Calculated properties

[r²SCAN] Fe14CoGa intermetallic [Cmmm]: shear modulus μ = 79 GPa, modulus of elasticity = 206 GPa
[r²SCAN] zirconium titanium nitride Zr2TiN [Immm]: shear modulus μ = 78 GPa, modulus of elasticity = 199 GPa
[r²SCAN] dizirconium silicide (Zr2Si) [I4/mcm]: shear modulus μ = 96 GPa, modulus of elasticity = 232 GPa
[r²SCAN] CoGa2Al intermetallic [Cmcm]: shear modulus μ = 60 GPa, modulus of elasticity = 153 GPa
[r²SCAN] barium iron arsenide BaFe3As3 [P2_1/m]: shear modulus μ = 24 GPa, modulus of elasticity = 63 GPa
[r²SCAN] MnNi2 [Cmmm]: shear modulus μ = 86 GPa, modulus of elasticity = 222 GPa
[r2SCAN+rVV10] VCl3·6H2O [R-3c]: shear modulus μ = 6 GPa, modulus of elasticity = 18 GPa
[r²SCAN] SrPt3Al2 intermetallic [P6/mmm]: shear modulus μ = 75 GPa, modulus of elasticity = 192 GPa
[r²SCAN] cadmium germanium nitride (CdGeN2) [Pmc2_1]: shear modulus μ = 70 GPa, modulus of elasticity = 184 GPa
[r²SCAN] Ti6ON2 [Pnnm]: shear modulus μ = 117 GPa, modulus of elasticity = 295 GPa
[r²SCAN] scandium aluminum nitride Sc2AlN [C2/c]: shear modulus μ = 83 GPa, modulus of elasticity = 198 GPa
[r²SCAN] scandium tantalum germanide Sc2Ta3Ge4 [Pnma]: shear modulus μ = 93 GPa, modulus of elasticity = 232 GPa
[r²SCAN] LiCu2Sn intermetallic [P6_3/mmc]: shear modulus μ = 50 GPa, modulus of elasticity = 125 GPa
[r²SCAN] iron cobalt germanide Fe3Co4Ge [Im-3m]: shear modulus μ = 110 GPa, modulus of elasticity = 279 GPa
[r²SCAN] Ti2V2Ru intermetallic [I4/mmm]: shear modulus μ = 80 GPa, modulus of elasticity = 204 GPa
[r2SCAN+rVV10] lead tin sulfide PbSnS3 [Pnma]: shear modulus μ = 23 GPa, modulus of elasticity = 57 GPa